anisotropic Eliashberg theory in r2SCAN gives O2Y2Zn in No. 139 a r2SCAN superconducting critical temperature from the anisotropic Eliashberg equations with any spin–orbit coupling (SOC) correction applied of 0.0 K.
Boltzmann equation in r2SCAN gives AgInTe4Zn2 in No. 82 (temperature: 300) a mean κ_lat at T = 300 K obtained by solving the phonon Boltzmann equation with r2SCAN force constants of 3.81 W/m·K, a lattice contribution to the thermal conductivity along the least conducting axis at 300 K, calculated by solving the BTE with the r²SCAN functional of 3.74 W/m·K, a max-to-min anisotropy ratio of the phonon thermal conductivity at 300 K from r²SCAN BTE calculations of 1.02, a mode-averaged phonon linewidth normalized by frequency at 300 K with the r2SCAN meta-GGA of 1.6 % and an off-diagonal share of the lattice thermal conductivity at 300 K from r2SCAN Boltzmann transport of 2.25 %.
DFT-HSE06 gives Li2CN2 (lithium cyanamide) in No. 139 a calculated energy gap of 4.9 eV.
DFT-r2SCAN gives C2LaRu2 in No. 139 an E_f of -0.1 eV atom⁻¹.
DFT-r2SCAN gives CoRu4Si in No. 123 an E_f of -0.1 eV atom⁻¹.
DFT-HSE06 gives Sr5Ga6O14 in P21/c a static dielectric constant κ of 12.
r2SCAN+U predicts that GeNiO2 in No. 1 (remark: without scattering by spins) has a lattice thermal conductivity along the a axis at 300 K from the Boltzmann transport equation with r2SCAN+U of 2.34 W/m·K, a κ_lat,b (300 K, BTE, r²SCAN+U) of 3.15 W/m·K, a c-axis lattice thermal conductivity at 300 K from the Boltzmann transport equation with r2SCAN+U of 2.97 W/m·K, a r2SCAN+U Boltzmann-transport lattice thermal conductivity κ_l along the highest-κ direction at 300 K of 3.91 W/m·K and an average lattice thermal conductivity of the isotopically pure crystal at 300 K (BTE, r2SCAN+U) of 2.77 W/m·K.
DFT-HSE06 predicts that La4O12Ti3 in No. 148 has a HSE06 lattice thermal conductivity in the a direction at 300 K from the phonon BTE of 2.67 W/m·K, a κ_L along b at 300 K (BTE, HSE06) of 2.67 W/m·K, a κ_L,c (300 K, BTE, HSE06) of 2.40 W/m·K, a κ-weighted median phonon MFP (HSE06, BTE, 300 K) of 19.6 nm, an isotopically pure mean κ_L at 300 K (HSE06, BTE) of 2.58 W/m·K and a Γ_4ph/Γ_total of heat-carrying modes (300 K, BTE, HSE06) of 12.7 %.